Relaxed structures from a DFT study of Be on Ga's site next to Mn on Ga's site in GaN (P63mc)

They can include metastable forms and reference structures, such as a clean host or a free molecule. Learned potentials proposed many of the starting structures, and made any amorphous part.

A periodic cell (BeGa148MnN150, charge -1, net moment 4 μB), relaxed in HSE06:
300
Lattice="15.9242 0 0 -7.9621 13.7908 0 0 0 15.534" pbc="T T T"
Ga 3.185 1.839 0
Ga 6.372 1.84 -0.001
Ga -0.003 1.851 -0.001
Ga 1.585 4.604 0
Ga 4.779 4.599 -0.001
Be -3.15 7.375 0.01
Ga -0.05 7.355 0
Ga 3.176 7.355 0
Ga -1.618 10.071 0
Ga 1.588 10.111 0.001
Ga 4.78 10.112 -0.002
Ga -6.361 12.863 -0.001
Ga -3.183 12.862 0
Ga -0.004 12.864 0
Ga 6.373 12.874 0
N -3.178 7.359 1.837
N 7.964 4.598 1.948
N 11.152 4.605 1.932
N 9.564 7.356 1.933
N 0.002 1.841 1.954
N 3.187 1.84 1.954
N 6.371 1.84 1.953
N 9.557 1.843 1.95
N 12.741 1.84 1.952
N -1.59 4.598 1.953
N 1.595 4.598 1.954
N 4.779 4.597 1.953
N 0.005 7.359 1.957
N 3.187 7.356 1.955
N 6.375 7.355 1.951
N -4.775 10.114 1.953
N -1.586 10.116 1.957
N 1.597 10.116 1.955
N 4.78 10.114 1.953
N 7.964 10.114 1.952
N -6.367 12.872 1.954
N -3.183 12.873 1.954
N 0.002 12.873 1.955
N 3.187 12.873 1.953
N 6.372 12.873 1.955
Ga -1.623 6.459 2.539
Ga 11.19 6.461 2.534
Ga -3.181 9.156 2.539
Ga 1.593 0.92 2.586
Ga 4.779 0.918 2.587
Ga 7.966 0.922 2.584
Ga 11.149 0.923 2.585
Ga 14.333 0.923 2.586
Ga -0.005 3.685 2.583
Ga 3.185 3.68 2.587
Ga 6.374 3.68 2.584
Ga 9.566 3.689 2.574
Ga 12.741 3.686 2.575
Ga 1.587 6.439 2.585
Ga 4.781 6.438 2.585
Ga 7.977 6.44 2.574
Ga 0 9.194 2.585
Ga 3.186 9.194 2.588
Ga 6.374 9.194 2.585
Ga 9.563 9.192 2.576
Ga -4.773 11.944 2.584
Ga -1.592 11.946 2.585
Ga 1.593 11.953 2.588
Ga 4.779 11.953 2.587
Ga 7.966 11.952 2.586
N 1.593 0.92 4.542
N 4.778 0.92 4.542
N 7.963 0.92 4.54
N 11.148 0.92 4.54
N 14.332 0.92 4.542
N 0 3.679 4.541
N 3.185 3.678 4.542
N 6.371 3.678 4.539
N 9.558 3.68 4.532
N 12.739 3.679 4.534
N -1.596 6.44 4.52
N 1.593 6.436 4.542
N 4.779 6.437 4.54
N 7.966 6.437 4.532
N 11.153 6.44 4.513
N -3.183 9.189 4.52
N 0.002 9.195 4.542
N 3.186 9.195 4.543
N 6.371 9.195 4.54
N 9.555 9.193 4.534
N -4.776 11.952 4.541
N -1.592 11.953 4.542
N 1.593 11.953 4.543
N 4.778 11.953 4.542
N 7.963 11.952 4.542
Ga 0 1.842 5.176
Ga 3.185 1.839 5.177
Ga 6.371 1.839 5.175
Ga 9.556 1.843 5.171
Ga 12.74 1.844 5.173
Ga -1.594 4.607 5.163
Ga 1.591 4.598 5.176
Ga 4.778 4.598 5.175
Ga 7.966 4.599 5.168
Ga 11.15 4.608 5.163
Ga -3.184 7.355 5.164
Ga -0.008 7.353 5.166
Ga 3.184 7.355 5.176
Ga 6.374 7.355 5.172
Ga 9.565 7.352 5.162
Ga -4.77 10.107 5.163
Ga -1.598 10.108 5.166
Ga 1.591 10.112 5.178
Ga 4.778 10.113 5.177
Ga 7.966 10.111 5.174
Ga -6.367 12.87 5.176
Ga -3.184 12.869 5.176
Ga -0.001 12.871 5.176
Ga 3.185 12.873 5.177
Ga 6.371 12.872 5.176
N 0 1.84 7.131
N 3.184 1.838 7.131
N 6.369 1.838 7.129
N 9.554 1.839 7.126
N 12.739 1.84 7.128
N -1.594 4.6 7.123
N 1.591 4.597 7.131
N 4.776 4.597 7.129
N 7.961 4.596 7.123
N 11.146 4.599 7.122
N -3.188 7.353 7.124
N -0.004 7.354 7.126
N 3.183 7.355 7.131
N 6.369 7.354 7.126
N 9.556 7.353 7.122
N -4.776 10.11 7.123
N -1.596 10.11 7.126
N 1.59 10.112 7.133
N 4.777 10.113 7.131
N 7.963 10.112 7.129
N -6.369 12.871 7.131
N -3.186 12.87 7.131
N -0.002 12.87 7.131
N 3.184 12.871 7.131
N 6.37 12.871 7.13
Ga 1.591 0.919 7.767
Ga 4.776 0.917 7.767
Ga 7.962 0.918 7.765
Ga 11.146 0.921 7.765
Ga 14.331 0.921 7.766
Ga -0.005 3.681 7.767
Ga 3.183 3.678 7.767
Ga 6.37 3.678 7.764
Ga 9.555 3.679 7.761
Ga 12.739 3.682 7.764
Ga -1.597 6.437 7.767
Ga 1.587 6.437 7.767
Ga 4.776 6.436 7.766
Ga 7.964 6.436 7.761
Ga 11.147 6.436 7.77
Ga -3.186 9.189 7.767
Ga -0.005 9.191 7.768
Ga 3.183 9.193 7.767
Ga 6.371 9.193 7.765
Ga 9.558 9.191 7.764
Ga -4.777 11.946 7.767
Ga -1.594 11.946 7.767
Ga 1.591 11.951 7.767
Ga 4.777 11.952 7.767
Ga 7.963 11.951 7.766
N 1.591 0.918 9.721
N 4.775 0.916 9.72
N 7.959 0.916 9.719
N 11.145 0.919 9.718
N 14.332 0.919 9.718
N -0.005 3.68 9.721
N 3.181 3.677 9.72
N 6.365 3.675 9.717
N 9.548 3.674 9.712
N 12.74 3.679 9.717
N -1.6 6.437 9.721
N 1.585 6.437 9.721
N 4.772 6.435 9.719
N 7.956 6.432 9.712
N 11.141 6.432 9.725
N -3.187 9.186 9.722
N -0.005 9.191 9.723
N 3.183 9.193 9.721
N 6.369 9.193 9.719
N 9.555 9.193 9.718
N -4.778 11.946 9.721
N -1.595 11.945 9.721
N 1.59 11.951 9.721
N 4.776 11.952 9.72
N 7.962 11.952 9.718
Ga -0.002 1.841 10.358
Ga 3.183 1.838 10.358
Ga 6.368 1.837 10.356
Ga 9.551 1.838 10.357
Ga 12.739 1.841 10.357
Ga -1.597 4.604 10.369
Ga 1.588 4.598 10.359
Ga 4.774 4.596 10.357
Ga 7.96 4.596 10.354
Ga 11.141 4.589 10.367
Ga -3.192 7.351 10.376
Ga -0.011 7.352 10.371
Ga 3.179 7.353 10.358
Ga 6.367 7.353 10.357
Ga 9.545 7.354 10.368
Ga -4.774 10.105 10.37
Ga -1.6 10.106 10.371
Ga 1.587 10.11 10.358
Ga 4.776 10.112 10.357
Ga 7.963 10.112 10.357
Ga -6.369 12.868 10.358
Ga -3.186 12.867 10.359
Ga -0.004 12.867 10.358
Ga 3.183 12.871 10.357
Ga 6.37 12.872 10.356
N 0.001 1.841 12.311
N 3.184 1.838 12.31
N 6.366 1.836 12.309
N 9.545 1.826 12.309
N 12.745 1.827 12.307
N 11.141 4.545 12.303
N -1.595 4.607 12.319
N 1.59 4.597 12.311
N 4.773 4.595 12.31
N 7.955 4.593 12.305
N -3.153 7.373 12.331
N -0.004 7.352 12.32
N 3.178 7.354 12.311
N 6.353 7.354 12.309
N 9.506 7.376 12.305
N -4.77 10.106 12.319
N -1.597 10.111 12.32
N 1.591 10.112 12.309
N 4.775 10.113 12.309
N 7.955 10.124 12.307
N -6.367 12.871 12.311
N -3.186 12.869 12.311
N -0.004 12.866 12.311
N 3.184 12.869 12.309
N 6.37 12.871 12.309
Ga 1.592 0.919 12.948
Ga 4.775 0.915 12.947
Ga 7.958 0.913 12.947
Ga 11.147 0.921 12.943
Ga 14.333 0.918 12.946
Ga 3.18 3.678 12.947
Ga 6.368 3.677 12.944
Ga 9.554 3.673 12.94
Ga 12.737 3.674 12.942
Ga 4.77 6.436 12.947
Ga 7.957 6.438 12.941
Ga 3.182 9.193 12.946
Ga 6.371 9.193 12.943
Ga 9.55 9.193 12.942
Ga 1.59 11.95 12.946
Ga 4.777 11.952 12.945
Ga 7.962 11.954 12.947
Ga -0.008 3.684 12.952
Ga -1.604 6.447 13.016
Ga 1.584 6.437 12.954
Mn 11.186 6.458 13.003
Ga -3.181 9.177 13.016
Ga -0.005 9.191 12.953
Ga -4.776 11.941 12.952
Ga -1.595 11.943 12.954
N 1.592 0.919 14.901
N 4.778 0.917 14.9
N 7.966 0.92 14.901
N 11.15 0.922 14.897
N 14.334 0.92 14.899
N -0.011 3.692 14.903
N 3.184 3.68 14.9
N 6.374 3.68 14.898
N 9.572 3.695 14.896
N 12.749 3.674 14.892
N 1.579 6.442 14.905
N 4.78 6.438 14.901
N 7.985 6.443 14.896
N -1.674 6.494 14.949
N 11.283 6.515 14.915
N -3.175 9.094 14.949
N 0.006 9.197 14.901
N 3.187 9.195 14.899
N 6.373 9.195 14.897
N 9.556 9.205 14.893
N -4.77 11.936 14.903
N -1.594 11.938 14.905
N 1.594 11.953 14.899
N 4.779 11.953 14.899
N 7.963 11.954 14.899
Ga 12.743 1.848 15.531
Ga 9.562 1.852 15.529
Ga 7.975 4.605 15.527
Ga 11.185 4.644 15.506
Ga -1.613 4.653 15.529
Ga 6.385 7.355 15.53
Ga 9.614 7.365 15.507
Ga -4.739 10.067 15.53
Ga 7.971 10.112 15.531
Ga 3.185 12.874 15.532

A periodic cell (BeGa148MnN150, charge +1, net moment 2 μB), relaxed in DD-r2SCAN (18.4% exact exchange):
300
Lattice="15.8551 0 0 -7.9275 13.7309 0 0 0 15.4707" pbc="T T T"
N 6.315 1.83 1.943
N 9.515 1.831 1.941
N 12.718 1.827 1.94
N -1.566 4.549 1.94
N 1.584 4.577 1.937
N 4.744 4.558 1.943
N 7.925 4.574 1.943
N 11.105 4.573 1.943
N -3.17 7.321 1.941
N -0.002 7.321 1.941
N 3.171 7.321 1.94
N 6.343 7.323 1.942
N 9.514 7.327 1.943
N -4.769 10.093 1.943
N -1.589 10.07 1.942
N 1.584 10.07 1.942
N 4.758 10.07 1.94
N 7.937 10.089 1.943
N -3.173 12.817 1.942
N -0.003 12.818 1.942
N 3.171 12.818 1.941
N 6.341 12.816 1.937
N 3.063 1.777 1.98
N -6.35 12.936 1.98
N 0.13 1.755 2.053
Mn 1.551 0.935 2.569
Ga 4.766 0.891 2.589
Ga 7.927 0.915 2.573
Ga 11.106 0.916 2.569
Ga 14.259 0.884 2.587
Ga 0.022 3.686 2.587
Ga 3.153 3.693 2.589
Ga 6.343 3.662 2.58
Ga 9.515 3.662 2.575
Ga 12.689 3.659 2.575
Ga -1.583 6.4 2.569
Ga 1.584 6.418 2.571
Ga 4.754 6.409 2.574
Ga 7.929 6.407 2.576
Ga 11.099 6.405 2.575
Ga -3.171 9.154 2.573
Ga -0.001 9.153 2.574
Ga 3.17 9.154 2.573
Ga 6.34 9.155 2.574
Ga 9.512 9.153 2.58
Ga -4.731 11.904 2.589
Ga -1.577 11.895 2.577
Ga 1.586 11.901 2.574
Ga 4.747 11.896 2.571
Ga 7.891 11.9 2.589
N 1.592 0.911 4.404
N 4.757 0.913 4.519
N 7.926 0.916 4.517
N 11.1 0.915 4.515
N 14.266 0.911 4.522
N 0.002 3.666 4.522
N 3.169 3.664 4.519
N 6.341 3.661 4.522
N 9.513 3.661 4.52
N 12.685 3.661 4.519
N -1.585 6.406 4.515
N 1.585 6.408 4.517
N 4.755 6.407 4.518
N 7.927 6.408 4.521
N 11.098 6.408 4.52
N -3.172 9.155 4.517
N -0.001 9.154 4.519
N 3.171 9.154 4.518
N 6.342 9.155 4.518
N 9.512 9.155 4.522
N -4.754 11.901 4.519
N -1.587 11.901 4.52
N 1.585 11.901 4.519
N 4.756 11.9 4.517
N 7.924 11.9 4.519
Ga -0.03 1.848 5.143
Ga 3.201 1.849 5.148
Ga -6.343 12.78 5.148
Ga 6.352 1.835 5.159
Ga 9.514 1.831 5.154
Ga 12.674 1.835 5.158
Ga -1.594 4.584 5.158
Ga 1.585 4.589 5.165
Ga 4.764 4.584 5.16
Ga 7.93 4.578 5.157
Ga 11.097 4.577 5.156
Ga -3.171 7.322 5.154
Ga -0.001 7.325 5.155
Ga 3.17 7.326 5.156
Ga 6.342 7.323 5.155
Ga 9.513 7.32 5.157
Ga -4.755 10.058 5.159
Ga -1.585 10.067 5.157
Ga 1.585 10.069 5.155
Ga 4.753 10.068 5.156
Ga 7.925 10.059 5.16
Ga -3.163 12.811 5.166
Ga 0.002 12.815 5.157
Ga 3.169 12.816 5.155
Ga 6.331 12.81 5.165
N 0.008 1.826 7.074
N 3.163 1.827 7.077
N 6.339 1.83 7.099
N 9.512 1.83 7.098
N 12.684 1.831 7.097
N -1.586 4.576 7.097
N 1.586 4.578 7.099
N 4.755 4.575 7.1
N 7.927 4.576 7.1
N 11.099 4.577 7.1
N -3.171 7.324 7.098
N -0.001 7.322 7.099
N 3.17 7.323 7.099
N 6.341 7.323 7.099
N 9.513 7.324 7.1
N -4.758 10.072 7.099
N -1.587 10.07 7.1
N 1.585 10.07 7.099
N 4.756 10.07 7.099
N 7.928 10.071 7.1
N -6.343 12.824 7.077
N -3.172 12.816 7.101
N -0.002 12.816 7.1
N 3.171 12.816 7.099
N 6.341 12.814 7.099
Ga 1.585 0.915 7.734
Ga 4.757 0.914 7.735
Ga 7.928 0.915 7.738
Ga 11.098 0.915 7.737
Ga 14.266 0.914 7.728
Ga 0 3.665 7.728
Ga 3.169 3.664 7.735
Ga 6.343 3.662 7.738
Ga 9.513 3.661 7.736
Ga 12.683 3.662 7.738
Ga -1.586 6.408 7.737
Ga 1.585 6.412 7.739
Ga 4.755 6.41 7.737
Ga 7.927 6.408 7.736
Ga 11.099 6.408 7.736
Ga -3.171 9.153 7.738
Ga 0 9.154 7.735
Ga 3.17 9.154 7.736
Ga 6.34 9.154 7.737
Ga 9.513 9.152 7.738
Ga -4.756 11.9 7.735
Ga -1.583 11.898 7.739
Ga 1.585 11.9 7.735
Ga 4.753 11.899 7.739
Ga 7.924 11.9 7.735
N 1.586 0.915 9.668
N 4.752 0.917 9.677
N 7.926 0.917 9.681
N 11.1 0.916 9.68
N 14.27 0.915 9.666
N 0 3.661 9.666
N 3.168 3.659 9.676
N 6.34 3.661 9.681
N 9.513 3.661 9.679
N 12.686 3.66 9.68
N -1.586 6.406 9.68
N 1.584 6.406 9.681
N 4.755 6.407 9.68
N 7.927 6.408 9.68
N 11.099 6.408 9.679
N -3.173 9.154 9.681
N -0.001 9.154 9.679
N 3.171 9.154 9.68
N 6.342 9.155 9.68
N 9.513 9.156 9.681
N -4.76 11.903 9.677
N -1.588 11.901 9.682
N 1.585 11.901 9.679
N 4.758 11.902 9.681
N 7.928 11.903 9.676
Ga -0.004 1.833 10.3
Ga 3.168 1.831 10.314
Ga 6.34 1.831 10.316
Ga 9.514 1.831 10.316
Ga 12.687 1.829 10.316
Ga -1.583 4.574 10.316
Ga 1.581 4.574 10.315
Ga 4.755 4.577 10.313
Ga 7.928 4.577 10.313
Ga 11.099 4.576 10.313
Ga -3.171 7.322 10.316
Ga -0.002 7.323 10.316
Ga 3.169 7.323 10.316
Ga 6.341 7.323 10.314
Ga 9.513 7.322 10.313
Ga -4.757 10.071 10.316
Ga -1.586 10.069 10.315
Ga 1.585 10.07 10.314
Ga 4.755 10.071 10.316
Ga 7.926 10.071 10.313
Ga -6.344 12.818 10.314
Ga -3.173 12.817 10.315
Ga 0 12.816 10.315
Ga 3.171 12.817 10.316
Ga 6.342 12.821 10.315
N -0.004 1.833 12.227
N 3.165 1.831 12.259
N 6.336 1.828 12.264
N 9.515 1.829 12.262
N 12.692 1.828 12.261
N -1.579 4.571 12.261
N 1.58 4.57 12.262
N 4.753 4.576 12.26
N 7.927 4.576 12.258
N 11.1 4.576 12.257
N -3.169 7.322 12.262
N -0.001 7.322 12.26
N 3.168 7.322 12.261
N 6.341 7.324 12.259
N 9.513 7.324 12.258
N -4.758 10.075 12.264
N -1.587 10.07 12.26
N 1.584 10.07 12.259
N 4.756 10.072 12.261
N 7.927 10.073 12.26
N -6.345 12.821 12.259
N -3.176 12.818 12.264
N -0.002 12.816 12.26
N 3.171 12.817 12.26
N 6.345 12.824 12.262
Ga 1.566 0.927 12.883
Ga 4.747 0.918 12.894
Ga 7.928 0.916 12.893
Ga 11.106 0.917 12.895
Ga 14.285 0.926 12.911
Ga -0.001 3.642 12.911
Ga 3.167 3.662 12.889
Ga 6.341 3.663 12.89
Ga 9.514 3.662 12.891
Ga 12.686 3.66 12.89
Ga -1.584 6.4 12.895
Ga 1.582 6.402 12.893
Ga 4.755 6.408 12.891
Ga 7.927 6.408 12.89
Ga 11.099 6.406 12.891
Ga -3.172 9.153 12.893
Ga 0 9.152 12.891
Ga 3.17 9.154 12.891
Ga 6.341 9.155 12.891
Ga 9.512 9.154 12.89
Ga -4.764 11.906 12.894
Ga -1.587 11.9 12.89
Ga 1.586 11.901 12.891
Ga 4.759 11.906 12.893
Ga 7.925 11.902 12.889
N 7.923 0.92 14.841
N 11.127 0.923 14.842
N 1.476 0.978 14.826
N 3.168 3.655 14.845
N 6.339 3.662 14.837
N 9.515 3.662 14.836
N 12.686 3.66 14.834
N -1.579 6.379 14.842
N 1.578 6.382 14.839
N 4.755 6.404 14.838
N 7.927 6.408 14.837
N 11.099 6.406 14.836
N -0.002 9.15 14.837
N -3.177 9.155 14.841
N 3.173 9.153 14.838
N 6.344 9.157 14.838
N 9.511 9.156 14.837
N -1.594 11.905 14.838
N 1.588 11.903 14.837
N 4.775 11.919 14.839
N 7.932 11.906 14.845
N 4.718 0.926 14.854
N 14.384 0.978 14.862
N 0.003 3.531 14.862
N -4.785 11.928 14.854
Be 0.007 1.826 15.173
Ga 3.089 1.824 15.418
Ga -6.377 12.89 15.418
Ga 6.328 1.834 15.463
Ga 9.526 1.831 15.463
Ga 12.749 1.831 15.453
Ga -1.553 4.52 15.453
Ga 1.549 4.53 15.451
Ga 4.752 4.573 15.463
Ga 7.929 4.576 15.466
Ga 11.106 4.573 15.465
Ga -3.165 7.311 15.463
Ga -0.002 7.313 15.464
Ga 3.163 7.314 15.463
Ga 6.341 7.324 15.465
Ga 9.515 7.322 15.466
Ga -4.766 10.08 15.463
Ga -1.587 10.068 15.466
Ga 1.585 10.069 15.467
Ga 4.76 10.08 15.463
Ga 7.928 10.075 15.463
Ga -3.178 12.82 15.463
Ga 0 12.817 15.466
Ga 3.179 12.822 15.464
Ga 6.364 12.87 15.451

A periodic cell (BeGa148MnN150, net moment 3 μB), relaxed in DD-r2SCAN (18.4% exact exchange):
300
Lattice="15.8551 0 0 -7.9275 13.7309 0 0 0 15.4707" pbc="T T T"
Ga -0.002 1.83 -0.001
Ga 3.175 1.832 0
Ga 6.348 1.835 0.002
Ga 12.68 1.83 0.001
Ga 9.515 1.862 0.045
Ga -1.598 4.573 0.007
Ga 1.585 4.576 0.001
Ga 4.768 4.575 0.004
Ga 7.955 4.564 0.045
Ga 11.076 4.565 0.036
Ga -3.181 7.316 0.006
Ga -0.005 7.321 0
Ga 3.171 7.321 0
Ga 6.346 7.316 0.002
Ga 9.51 7.321 0
Ga -1.587 10.071 0.001
Ga 1.583 10.071 0
Ga 4.755 10.069 0
Ga -6.342 12.816 -0.001
Ga -3.169 12.819 0
Ga 0.004 12.827 0.004
Ga 3.167 12.823 0.002
N -0.001 1.829 1.944
N 3.175 1.831 1.944
N 6.346 1.834 1.943
N 12.686 1.826 1.946
N 1.584 4.572 1.948
N 4.782 4.571 1.949
N -0.011 7.317 1.947
N 3.17 7.319 1.945
N 6.355 7.308 1.946
N 9.509 7.329 1.944
N -4.759 10.071 1.943
N -1.591 10.072 1.947
N 1.581 10.071 1.945
N 4.755 10.069 1.945
N 7.925 10.07 1.942
N -6.342 12.816 1.944
N -3.169 12.82 1.944
N 0.007 12.842 1.949
N 3.164 12.834 1.946
N 6.34 12.814 1.942
N 9.521 1.956 1.986
N 8.04 4.522 1.986
N 11.007 4.526 1.977
N -1.615 4.565 1.959
N -3.196 7.306 1.958
Be 9.534 3.674 2.469
Ga 1.589 0.917 2.575
Ga 4.768 0.923 2.575
Ga 14.267 0.914 2.574
Ga 7.965 0.971 2.567
Ga 11.067 0.958 2.567
Ga -0.012 3.658 2.574
Ga 3.186 3.662 2.573
Ga 6.409 3.667 2.567
Ga 12.62 3.653 2.561
Ga -1.601 6.4 2.576
Ga 1.582 6.405 2.575
Ga 4.763 6.403 2.574
Ga 7.949 6.36 2.567
Ga 11.059 6.36 2.561
Ga -3.18 9.148 2.574
Ga 6.344 9.144 2.573
Ga -0.005 9.153 2.575
Ga 3.168 9.153 2.576
Ga 9.509 9.154 2.574
Ga -4.754 11.903 2.575
Ga -1.578 11.914 2.573
Ga 1.584 11.909 2.574
Ga 4.749 11.907 2.573
Ga 7.926 11.9 2.574
N 1.59 0.918 4.522
N 4.765 0.921 4.522
N 7.944 0.934 4.521
N 11.104 0.901 4.518
N 14.279 0.902 4.521
N 12.653 3.617 4.549
N -0.011 3.658 4.522
N 3.176 3.663 4.521
N 6.368 3.667 4.521
N 9.581 3.698 4.496
N -1.604 6.398 4.524
N 1.576 6.404 4.522
N 4.751 6.407 4.52
N 7.919 6.42 4.518
N 11.047 6.411 4.545
N -0.008 9.148 4.522
N -3.179 9.15 4.522
N 3.165 9.151 4.522
N 6.338 9.155 4.52
N 9.506 9.172 4.52
N -4.753 11.905 4.522
N -1.582 11.905 4.521
N 1.582 11.895 4.52
N 4.755 11.896 4.52
N 7.929 11.902 4.52
Ga 9.539 1.84 5.13
Ga 4.769 4.577 5.148
Ga 7.95 4.595 5.13
Mn 11.082 4.568 5.099
Ga 6.333 7.325 5.15
Ga 0.005 12.826 5.148
Ga 3.168 12.806 5.15
Ga 0.002 1.825 5.155
Ga 3.177 1.832 5.154
Ga 6.353 1.837 5.151
Ga 12.689 1.785 5.158
Ga -1.591 4.571 5.157
Ga 1.586 4.574 5.152
Ga -3.18 7.325 5.155
Ga -0.009 7.319 5.154
Ga 3.165 7.32 5.153
Ga 9.478 7.353 5.156
Ga -4.761 10.076 5.155
Ga -1.588 10.073 5.152
Ga 1.579 10.066 5.153
Ga 4.751 10.066 5.152
Ga 7.919 10.076 5.154
Ga -6.34 12.817 5.154
Ga -3.167 12.821 5.154
Ga 6.343 12.806 5.154
N 11.107 4.58 6.989
N 0 1.828 7.101
N 3.173 1.831 7.1
N 6.345 1.833 7.097
N 9.519 1.831 7.084
N 12.688 1.816 7.099
N -1.584 4.575 7.096
N 1.585 4.575 7.098
N 4.759 4.578 7.095
N 7.932 4.583 7.083
N -3.172 7.326 7.095
N -0.005 7.32 7.099
N 3.167 7.321 7.099
N 6.337 7.324 7.097
N 9.502 7.334 7.098
N -4.759 10.072 7.1
N -1.587 10.071 7.098
N 1.581 10.067 7.1
N 4.753 10.067 7.099
N 7.923 10.071 7.1
N -6.342 12.816 7.1
N -3.17 12.818 7.1
N 0.001 12.817 7.095
N 3.169 12.81 7.097
N 6.341 12.811 7.101
Ga 1.589 0.915 7.734
Ga 4.76 0.918 7.733
Ga 7.93 0.916 7.725
Ga 11.097 0.907 7.731
Ga 14.276 0.907 7.738
Ga 12.7 3.642 7.707
Ga 0.005 3.658 7.734
Ga 3.174 3.662 7.732
Ga 6.344 3.663 7.725
Ga 9.497 3.652 7.705
Ga -1.587 6.407 7.734
Ga 1.583 6.406 7.734
Ga 4.754 6.407 7.733
Ga 7.92 6.411 7.73
Ga 11.09 6.431 7.706
Ga -3.172 9.161 7.734
Ga -0.003 9.153 7.734
Ga 3.168 9.152 7.734
Ga 6.338 9.154 7.734
Ga 9.509 9.164 7.738
Ga -4.755 11.904 7.734
Ga -1.584 11.903 7.732
Ga 1.583 11.898 7.733
Ga 4.754 11.897 7.734
Ga 7.928 11.9 7.736
N 9.522 3.667 9.646
N 12.676 3.663 9.65
N 11.096 6.4 9.649
N 1.586 0.916 9.679
N 4.759 0.918 9.679
N 7.93 0.918 9.671
N 11.098 0.914 9.673
N 14.269 0.916 9.681
N -0.002 3.661 9.678
N 3.172 3.663 9.678
N 6.345 3.663 9.671
N -1.589 6.406 9.676
N 1.582 6.407 9.679
N 4.756 6.407 9.678
N 7.926 6.409 9.672
N -3.173 9.153 9.678
N -0.003 9.152 9.679
N 3.169 9.153 9.679
N 6.341 9.153 9.679
N 9.513 9.154 9.68
N -4.756 11.901 9.679
N -1.584 11.901 9.678
N 1.584 11.9 9.678
N 4.755 11.9 9.68
N 7.927 11.9 9.68
Ga 0.001 1.83 10.315
Ga 3.173 1.832 10.314
Ga 6.346 1.833 10.313
Ga 9.515 1.832 10.303
Ga 12.681 1.831 10.309
Ga -1.59 4.575 10.308
Ga 1.585 4.576 10.315
Ga 4.76 4.576 10.314
Ga 7.93 4.578 10.303
Ga 11.099 4.577 10.306
Ga -3.175 7.321 10.308
Ga -0.002 7.322 10.315
Ga 3.17 7.322 10.314
Ga 6.341 7.322 10.315
Ga 9.511 7.321 10.308
Ga -4.757 10.071 10.315
Ga -1.587 10.07 10.314
Ga 1.583 10.069 10.314
Ga 4.754 10.068 10.314
Ga 7.925 10.069 10.315
Ga -6.342 12.816 10.314
Ga -3.169 12.817 10.313
Ga 0.001 12.819 10.314
Ga 3.169 12.815 10.315
Ga 6.34 12.814 10.315
N 9.514 1.835 12.244
N 7.931 4.576 12.243
N 11.099 4.578 12.243
N -0.001 1.831 12.259
N 3.172 1.832 12.258
N 6.347 1.834 12.258
N 12.681 1.834 12.254
N -1.592 4.574 12.253
N 1.584 4.576 12.26
N 4.761 4.575 12.259
N -3.177 7.32 12.253
N -0.004 7.321 12.259
N 3.17 7.322 12.258
N 6.344 7.321 12.259
N 9.514 7.319 12.253
N -4.757 10.069 12.259
N -1.588 10.07 12.259
N 1.583 10.069 12.258
N 4.755 10.069 12.259
N 7.926 10.069 12.258
N -6.342 12.816 12.258
N -3.17 12.817 12.258
N 0 12.821 12.259
N 3.169 12.819 12.259
N 6.34 12.816 12.259
Ga 1.587 0.917 12.892
Ga 4.761 0.918 12.892
Ga 7.935 0.922 12.899
Ga 11.092 0.921 12.898
Ga 14.266 0.917 12.891
Ga -0.004 3.662 12.894
Ga 3.174 3.662 12.894
Ga 6.351 3.665 12.899
Ga 9.513 3.662 12.889
Ga 12.677 3.663 12.899
Ga -1.591 6.405 12.893
Ga 1.584 6.407 12.894
Ga 4.757 6.406 12.894
Ga 7.929 6.4 12.897
Ga 11.096 6.401 12.899
Ga -3.173 9.151 12.893
Ga -0.002 9.153 12.893
Ga 3.169 9.153 12.893
Ga 6.341 9.152 12.894
Ga 9.512 9.151 12.89
Ga -4.755 11.901 12.892
Ga -1.584 11.903 12.894
Ga 1.584 11.902 12.894
Ga 4.754 11.901 12.894
Ga 7.927 11.9 12.892
N 1.586 0.917 14.837
N 4.76 0.918 14.836
N 7.939 0.926 14.844
N 11.09 0.924 14.843
N 14.267 0.916 14.835
N -0.006 3.664 14.841
N 3.175 3.664 14.84
N 6.357 3.668 14.844
N 9.515 3.664 14.814
N 12.673 3.663 14.843
N -1.592 6.404 14.841
N 1.582 6.407 14.838
N 4.756 6.407 14.837
N 7.93 6.397 14.842
N 11.094 6.399 14.842
N -3.172 9.149 14.84
N -0.003 9.152 14.838
N 3.168 9.153 14.837
N 6.341 9.151 14.838
N 9.512 9.153 14.834
N -4.755 11.901 14.837
N -1.582 11.903 14.839
N 1.584 11.901 14.837
N 4.753 11.901 14.838
N 7.927 11.901 14.836
Ga -4.758 10.069 15.469
Ga 7.926 10.068 15.468
Ga 6.34 12.815 15.469
